Relaxed structures from a DFT study of interstitial Ga at the 90° Shockley partial in Si (Fd-3m)

They can include metastable forms and reference structures, such as a clean host or a free molecule. Learned potentials proposed many of the starting structures, and made any amorphous part.

The defect in the dipole's cell (GaSi576, charge -3, net moment 0.1 μB), relaxed in r2SCAN:
577
Lattice="18.8433 -18.9121 -0.0004 21.0148 18.9121 -0.0003 0 0 15.3992" pbc="T T T"
Si 16.463 -12.984 0.031
Si 23.085 -12.992 0.037
Si 18.676 -12.198 0.028
Si 25.258 -12.157 0.034
Si 11.926 -9.846 0.024
Si 7.474 -6.651 0.042
Si 9.702 -5.781 0.04
Si 30.744 3.386 0.049
Si 30.726 5.8 0.04
Si 26.244 6.656 -0.002
Si 32.953 6.67 0.037
Si 26.263 9.045 0.014
Si 28.496 9.862 0.029
Si 15.173 12.155 0.003
Si 21.755 12.211 0.024
Si 17.348 12.988 0.013
Si 23.969 13.004 0.036
Si 17.259 15.338 0.044
Si 21.009 -16.151 0.077
Si 16.565 -15.342 0.06
Si 9.692 -3.365 0.059
Si 31.816 -2.938 0.059
Si 5.067 -2.745 0.086
Si 38.011 -0.391 0.101
Si 2.482 0.403 0.143
Si 35.787 0.417 0.113
Si 35.373 2.765 0.065
Si 8.646 2.892 0.118
Si 4.342 3.567 0.084
Si 23.872 15.363 0.065
Si 19.432 16.156 0.056
Si 4.733 -0.39 0.218
Si 31.455 -0.652 0.39
Si 9.096 0.611 0.499
Si 29.264 -0.645 1.387
Si 11.351 0.612 1.467
Si 15.738 -0.399 1.718
Si 26.427 -3.564 1.831
Si 13.14 -3.473 1.833
Si 19.88 -3.545 1.843
Si 28.653 -2.876 1.802
Si 15.436 -2.743 1.833
Si 22.113 -2.742 1.841
Si 22.409 -0.392 1.795
Si 17.988 0.391 1.777
Si 24.677 0.39 1.767
Si 18.29 2.739 1.831
Si 11.776 2.897 1.795
Si 20.526 3.548 1.848
Si 13.99 3.589 1.816
Si 14.057 5.93 1.849
Si 15.292 -9.833 1.924
Si 21.944 -9.844 1.919
Si 28.519 -9.796 1.871
Si 17.521 -9.054 1.915
Si 24.14 -9.032 1.911
Si 30.731 -6.77 1.864
Si 17.547 -6.692 1.88
Si 24.156 -6.687 1.88
Si 32.928 -6.002 1.935
Si 13.078 -5.851 1.881
Si 19.776 -5.904 1.876
Si 26.366 -5.907 1.858
Si 24.995 2.73 1.874
Si 27.309 3.427 1.9
Si 27.366 5.826 1.925
Si 20.641 5.907 1.878
Si 16.264 6.699 1.871
Si 22.875 6.698 1.894
Si 9.689 6.798 1.867
Si 16.283 9.043 1.9
Si 22.904 9.063 1.919
Si 11.901 9.822 1.869
Si 18.48 9.85 1.911
Si 25.133 9.856 1.93
Si 18.442 12.204 1.942
Si 17.699 -16.141 1.994
Si 19.895 -15.348 1.996
Si 13.104 -13.002 1.965
Si 19.788 -12.993 1.959
Si 15.327 -12.202 1.952
Si 21.986 -12.197 1.956
Si 10.813 -9.018 1.952
Si 10.822 -6.616 1.954
Si 6.318 -5.878 1.971
Si 32.888 -3.679 1.978
Si 6.246 -3.506 2.002
Si 35.018 -2.779 1.975
Si 8.464 -2.64 2.016
Si 39.037 0.411 2.047
Si 31.982 2.665 1.993
Si 5.438 2.767 2.02
Si 34.195 3.539 1.984
Si 7.569 3.659 2.031
Si 7.51 5.99 1.965
Si 29.612 6.636 1.962
Si 29.611 9.038 1.953
Si 25.107 12.226 1.956
Si 20.64 13.002 1.952
Si 20.538 15.358 1.984
Si 22.733 16.154 1.997
Si 1.42 -0.397 2.065
Si 34.807 -0.416 2.05
Si 32.609 0.35 2.133
Si 5.798 0.417 2.167
Si 8.077 -0.303 2.36
Si 12.381 -0.301 3.455
Si 29.559 0.409 3.491
Si 14.669 0.398 3.624
Si 19.058 -0.405 3.704
Si 21.298 0.407 3.711
Si 15.001 2.743 3.733
Si 10.776 3.75 3.744
Si 18.623 -9.853 3.846
Si 25.225 -9.819 3.84
Si 20.834 -9.068 3.84
Si 14.174 -9.033 3.846
Si 27.423 -9.036 3.798
Si 14.194 -6.659 3.811
Si 20.847 -6.718 3.807
Si 27.423 -6.712 3.786
Si 29.639 -6.008 3.78
Si 16.443 -5.9 3.802
Si 23.053 -5.928 3.803
Si 29.65 -3.691 3.759
Si 23.126 -3.59 3.774
Si 16.537 -3.541 3.764
Si 18.791 -2.755 3.764
Si 25.333 -2.844 3.763
Si 12.023 -2.644 3.751
Si 25.464 -0.534 3.752
Si 21.612 2.754 3.77
Si 17.224 3.534 3.759
Si 23.874 3.544 3.782
Si 17.332 5.891 3.792
Si 23.988 5.908 3.815
Si 10.783 6.056 3.78
Si 13.002 6.737 3.778
Si 19.546 6.696 3.805
Si 26.238 6.689 3.831
Si 13.001 9.059 3.792
Si 19.575 9.055 3.833
Si 26.258 9.066 3.849
Si 15.2 9.831 3.83
Si 21.79 9.852 3.845
Si 21.008 -16.151 3.93
Si 16.557 -15.35 3.914
Si 16.456 -12.992 3.884
Si 23.086 -12.991 3.887
Si 18.668 -12.209 3.88
Si 25.259 -12.154 3.884
Si 11.942 -9.824 3.876
Si 7.476 -6.647 3.892
Si 9.704 -5.777 3.89
Si 9.694 -3.362 3.908
Si 31.804 -2.871 3.885
Si 5.068 -2.745 3.938
Si 28.472 2.696 3.857
Si 35.364 2.759 3.919
Si 30.766 3.447 3.902
Si 4.342 3.568 3.935
Si 30.762 5.852 3.894
Si 32.977 6.702 3.889
Si 28.496 9.867 3.877
Si 15.167 12.165 3.867
Si 21.755 12.212 3.874
Si 17.342 12.998 3.871
Si 23.969 13.004 3.885
Si 17.249 15.35 3.912
Si 23.872 15.363 3.918
Si 19.425 16.16 3.916
Si 37.982 -0.389 3.983
Si 2.479 0.402 4.003
Si 35.744 0.407 4.015
Si 8.647 2.89 3.968
Si 31.627 -0.529 4.059
Si 4.732 -0.39 4.072
Si 9.099 0.609 4.346
Ga 27.365 0.527 4.622
Si 11.355 0.611 5.317
Si 15.743 -0.399 5.57
Si 17.994 0.39 5.632
Si 24.444 0.394 5.647
Si 11.778 2.897 5.644
Si 28.518 -9.797 5.719
Si 30.728 -6.779 5.706
Si 17.537 -6.701 5.734
Si 24.143 -6.704 5.73
Si 19.764 -5.914 5.729
Si 26.349 -5.932 5.713
Si 13.08 -5.848 5.733
Si 19.857 -3.558 5.7
Si 26.398 -3.598 5.692
Si 13.143 -3.47 5.684
Si 28.609 -2.888 5.674
Si 22.078 -2.755 5.696
Si 15.438 -2.742 5.685
Si 29.298 -0.66 5.723
Si 22.248 -0.399 5.682
Si 18.29 2.738 5.682
Si 24.974 2.726 5.69
Si 20.524 3.548 5.696
Si 13.993 3.587 5.666
Si 27.262 3.583 5.704
Si 14.058 5.928 5.7
Si 20.641 5.906 5.726
Si 16.265 6.697 5.721
Si 22.873 6.702 5.738
Si 9.69 6.797 5.715
Si 11.902 9.814 5.713
Si 17.693 -16.144 5.848
Si 19.89 -15.352 5.848
Si 13.096 -13.014 5.816
Si 19.784 -12.998 5.811
Si 15.319 -12.21 5.806
Si 21.982 -12.204 5.808
Si 21.936 -9.852 5.77
Si 15.286 -9.841 5.775
Si 17.515 -9.061 5.768
Si 10.817 -9.008 5.802
Si 24.132 -9.044 5.763
Si 10.826 -6.609 5.805
Si 32.905 -5.963 5.786
Si 6.319 -5.878 5.822
Si 32.843 -3.626 5.828
Si 34.983 -2.751 5.835
Si 31.958 2.676 5.843
Si 34.181 3.524 5.838
Si 27.344 5.944 5.778
Si 7.51 5.989 5.814
Si 29.611 6.663 5.806
Si 16.283 9.042 5.751
Si 22.905 9.065 5.767
Si 29.615 9.054 5.805
Si 18.48 9.851 5.761
Si 25.133 9.856 5.78
Si 18.441 12.205 5.793
Si 25.108 12.226 5.806
Si 20.639 13.003 5.804
Si 20.536 15.359 5.838
Si 22.732 16.153 5.85
Si 6.248 -3.506 5.852
Si 8.466 -2.64 5.866
Si 1.412 -0.399 5.924
Si 34.647 -0.395 5.94
Si 39.024 0.408 5.916
Si 5.44 2.766 5.87
Si 7.57 3.658 5.88
Si 5.802 0.417 6.018
Si 32.364 0.329 6.087
Si 8.081 -0.303 6.209
Si 12.386 -0.301 7.305
Si 27.786 0.413 7.261
Si 25.566 -0.4 7.527
Si 14.674 0.398 7.477
Si 27.413 -9.06 7.65
Si 27.406 -6.743 7.636
Si 29.627 -6.075 7.632
Si 23.07 -5.897 7.65
Si 29.615 -3.779 7.594
Si 16.528 -3.547 7.619
Si 23.154 -3.545 7.621
Si 18.78 -2.759 7.624
Si 25.365 -2.751 7.602
Si 12.026 -2.643 7.602
Si 19.022 -0.407 7.587
Si 21.242 0.415 7.613
Si 15.004 2.742 7.585
Si 28.354 2.716 7.612
Si 21.604 2.758 7.622
Si 17.226 3.532 7.61
Si 23.869 3.55 7.615
Si 10.778 3.751 7.593
Si 17.334 5.888 7.641
Si 10.784 6.057 7.629
Si 13.003 6.738 7.628
Si 13.001 9.06 7.64
Si 16.453 -12.993 7.735
Si 23.082 -12.997 7.738
Si 18.668 -12.207 7.731
Si 25.255 -12.165 7.734
Si 11.924 -9.848 7.725
Si 18.627 -9.849 7.697
Si 25.216 -9.833 7.691
Si 14.16 -9.05 7.697
Si 20.84 -9.057 7.69
Si 14.185 -6.671 7.663
Si 20.86 -6.701 7.658
Si 7.476 -6.644 7.744
Si 16.434 -5.908 7.655
Si 9.704 -5.776 7.741
Si 31.729 -2.864 7.748
Si 30.709 3.383 7.74
Si 30.716 5.799 7.733
Si 23.979 5.916 7.661
Si 19.547 6.696 7.654
Si 26.219 6.724 7.693
Si 32.945 6.665 7.736
Si 19.577 9.055 7.682
Si 26.25 9.09 7.717
Si 15.197 9.84 7.675
Si 21.791 9.851 7.695
Si 28.494 9.873 7.73
Si 15.159 12.178 7.706
Si 21.756 12.211 7.724
Si 17.336 13.003 7.718
Si 23.97 13.004 7.736
Si 21.007 -16.155 7.78
Si 16.551 -15.353 7.766
Si 9.697 -3.361 7.759
Si 5.069 -2.745 7.788
Si 37.935 -0.395 7.838
Si 35.354 2.756 7.773
Si 8.649 2.891 7.817
Si 4.34 3.564 7.785
Si 17.235 15.357 7.754
Si 23.873 15.362 7.768
Si 19.414 16.16 7.766
Si 4.736 -0.39 7.922
Si 2.482 0.4 7.854
Si 35.675 0.397 7.877
Si 31.196 -0.579 7.98
Si 9.104 0.611 8.195
Si 28.942 -0.558 9.071
Si 11.358 0.612 9.164
Si 15.73 -0.4 9.434
Si 26.402 -3.583 9.524
Si 13.139 -3.476 9.536
Si 28.61 -2.867 9.47
Si 15.432 -2.745 9.54
Si 22.099 -2.739 9.546
Si 22.342 -0.386 9.514
Si 17.974 0.392 9.506
Si 24.578 0.417 9.482
Si 18.29 2.738 9.536
Si 24.952 2.757 9.548
Si 11.78 2.898 9.494
Si 13.994 3.588 9.516
Si 14.059 5.928 9.549
Si 15.283 -9.846 9.625
Si 21.939 -9.848 9.619
Si 28.518 -9.804 9.571
Si 17.513 -9.061 9.617
Si 24.134 -9.039 9.611
Si 30.731 -6.797 9.561
Si 17.541 -6.699 9.584
Si 24.146 -6.695 9.577
Si 32.902 -5.964 9.631
Si 13.075 -5.855 9.584
Si 19.771 -5.906 9.58
Si 26.352 -5.923 9.554
Si 19.871 -3.548 9.551
Si 27.249 3.507 9.555
Si 20.524 3.551 9.551
Si 20.639 5.909 9.579
Si 27.328 5.882 9.602
Si 16.266 6.698 9.567
Si 22.871 6.703 9.589
Si 9.69 6.792 9.566
Si 16.284 9.043 9.593
Si 22.904 9.066 9.619
Si 11.903 9.801 9.568
Si 18.48 9.851 9.609
Si 25.128 9.871 9.641
Si 18.44 12.206 9.637
Si 17.693 -16.145 9.695
Si 19.891 -15.352 9.697
Si 13.081 -13.026 9.664
Si 19.785 -12.996 9.66
Si 15.309 -12.217 9.654
Si 21.983 -12.201 9.657
Si 10.808 -9.023 9.651
Si 10.82 -6.619 9.655
Si 6.319 -5.876 9.673
Si 32.828 -3.624 9.667
Si 6.25 -3.506 9.702
Si 34.97 -2.758 9.683
Si 8.468 -2.64 9.716
Si 31.935 2.642 9.687
Si 5.441 2.765 9.719
Si 34.161 3.512 9.684
Si 7.57 3.657 9.73
Si 7.51 5.987 9.665
Si 29.592 6.63 9.652
Si 29.607 9.035 9.653
Si 25.106 12.234 9.663
Si 20.639 13.001 9.652
Si 20.535 15.358 9.683
Si 22.731 16.151 9.698
Si 1.407 -0.401 9.768
Si 34.567 -0.415 9.805
Si 39.014 0.405 9.753
Si 32.247 0.276 9.909
Si 5.81 0.417 9.865
Si 8.087 -0.302 10.057
Si 27.98 0.315 11.133
Si 12.376 -0.302 11.158
Si 14.66 0.399 11.333
Si 29.624 -3.729 11.418
Si 25.398 -2.739 11.446
Si 19.063 -0.405 11.43
Si 25.699 -0.391 11.352
Si 21.305 0.412 11.449
Si 15.002 2.743 11.437
Si 10.777 3.748 11.443
Si 18.63 -9.845 11.545
Si 25.221 -9.825 11.539
Si 14.158 -9.052 11.546
Si 20.844 -9.051 11.54
Si 27.419 -9.049 11.497
Si 14.186 -6.673 11.512
Si 20.869 -6.693 11.507
Si 27.414 -6.728 11.48
Si 29.63 -6.039 11.463
Si 16.437 -5.907 11.504
Si 23.082 -5.887 11.499
Si 16.535 -3.546 11.469
Si 23.177 -3.531 11.469
Si 18.789 -2.755 11.473
Si 12.02 -2.645 11.452
Si 28.376 2.654 11.459
Si 21.608 2.76 11.476
Si 17.225 3.534 11.462
Si 23.865 3.555 11.483
Si 17.333 5.891 11.491
Si 23.975 5.916 11.515
Si 10.784 6.054 11.48
Si 13.004 6.732 11.479
Si 19.547 6.696 11.507
Si 26.225 6.69 11.533
Si 13.002 9.052 11.494
Si 19.577 9.053 11.531
Si 15.199 9.831 11.518
Si 21.792 9.848 11.547
Si 15.164 12.165 11.544
Si 21.011 -16.152 11.627
Si 16.549 -15.352 11.611
Si 16.452 -12.993 11.582
Si 23.086 -12.993 11.587
Si 18.668 -12.205 11.579
Si 25.259 -12.158 11.583
Si 11.921 -9.853 11.574
Si 7.475 -6.651 11.593
Si 9.702 -5.78 11.591
Si 9.693 -3.365 11.609
Si 31.763 -2.886 11.623
Si 5.07 -2.745 11.636
Si 35.35 2.754 11.615
Si 30.717 3.369 11.59
Si 4.344 3.567 11.633
Si 30.711 5.789 11.585
Si 32.941 6.66 11.585
Si 26.256 9.067 11.558
Si 28.494 9.863 11.578
Si 21.757 12.209 11.573
Si 17.339 12.998 11.565
Si 23.97 13.004 11.591
Si 17.238 15.352 11.597
Si 23.875 15.362 11.618
Si 19.416 16.159 11.61
Si 37.935 -0.395 11.673
Si 2.493 0.403 11.689
Si 35.669 0.393 11.701
Si 8.647 2.89 11.668
Si 4.742 -0.39 11.765
Si 31.302 -0.604 11.968
Si 9.097 0.611 12.049
Si 29.053 -0.605 12.972
Si 11.35 0.613 13.017
Si 28.644 -2.889 13.338
Si 15.74 -0.4 13.276
Si 17.992 0.392 13.343
Si 24.673 0.406 13.322
Si 11.777 2.897 13.345
Si 28.518 -9.799 13.42
Si 30.728 -6.78 13.399
Si 17.547 -6.694 13.432
Si 24.156 -6.689 13.427
Si 13.075 -5.854 13.432
Si 19.778 -5.901 13.428
Si 26.363 -5.918 13.404
Si 26.425 -3.578 13.372
Si 13.139 -3.475 13.384
Si 19.884 -3.543 13.398
Si 15.434 -2.744 13.386
Si 22.118 -2.733 13.394
Si 22.407 -0.385 13.356
Si 18.293 2.74 13.387
Si 24.975 2.751 13.402
Si 20.528 3.549 13.406
Si 27.275 3.486 13.406
Si 13.991 3.589 13.368
Si 14.057 5.929 13.403
Si 20.641 5.907 13.431
Si 27.34 5.864 13.45
Si 16.264 6.698 13.417
Si 22.875 6.698 13.448
Si 9.69 6.796 13.415
Si 16.283 9.042 13.442
Si 11.9 9.813 13.412
Si 17.699 -16.141 13.538
Si 19.895 -15.347 13.543
Si 13.09 -13.017 13.513
Si 19.789 -12.992 13.507
Si 15.316 -12.21 13.503
Si 21.987 -12.197 13.505
Si 15.287 -9.84 13.473
Si 21.944 -9.843 13.468
Si 17.518 -9.056 13.466
Si 10.809 -9.023 13.501
Si 24.14 -9.034 13.46
Si 10.82 -6.619 13.504
Si 32.919 -6 13.478
Si 6.318 -5.88 13.522
Si 32.868 -3.675 13.516
Si 34.993 -2.768 13.533
Si 31.958 2.656 13.544
Si 34.18 3.523 13.534
Si 7.51 5.989 13.514
Si 29.598 6.629 13.505
Si 29.608 9.034 13.503
Si 22.905 9.061 13.472
Si 18.481 9.848 13.457
Si 25.136 9.846 13.49
Si 18.444 12.201 13.483
Si 25.109 12.219 13.512
Si 20.641 12.999 13.498
Si 20.54 15.355 13.526
Si 22.734 16.155 13.543
Si 6.246 -3.508 13.551
Si 8.464 -2.642 13.566
Si 1.426 -0.397 13.6
Si 39.046 0.413 13.572
Si 5.44 2.766 13.569
Si 7.57 3.658 13.58
Si 34.643 -0.416 13.66
Si 5.802 0.417 13.716
Si 32.366 0.311 13.806
Si 8.079 -0.304 13.91
Si 12.376 -0.302 15.005
Si 28.093 0.324 15.029
Si 25.782 -0.398 15.218
Si 14.663 0.398 15.174
Si 27.42 -9.045 15.348
Si 27.418 -6.723 15.334
Si 29.639 -6.043 15.32
Si 23.091 -5.882 15.349
Si 29.653 -3.736 15.29
Si 16.536 -3.544 15.314
Si 23.19 -3.526 15.319
Si 18.792 -2.754 15.317
Si 25.417 -2.737 15.296
Si 12.021 -2.645 15.301
Si 19.074 -0.406 15.267
Si 21.324 0.403 15.28
Si 15.001 2.742 15.285
Si 28.412 2.664 15.325
Si 21.621 2.753 15.327
Si 17.223 3.536 15.31
Si 23.888 3.536 15.345
Si 10.775 3.751 15.294
Si 17.331 5.893 15.341
Si 10.782 6.057 15.33
Si 13 6.742 15.329
Si 12.998 9.066 15.343
Si 18.636 -9.84 15.394
Si 25.223 -9.823 15.389
Si 14.163 -9.047 15.395
Si 20.85 -9.046 15.388
Si 14.188 -6.669 15.36
Si 20.876 -6.688 15.356
Si 16.438 -5.904 15.351
Si 23.986 5.9 15.371
Si 19.546 6.697 15.356
Si 19.575 9.056 15.382
Si 15.202 9.825 15.372
Si 21.79 9.851 15.396
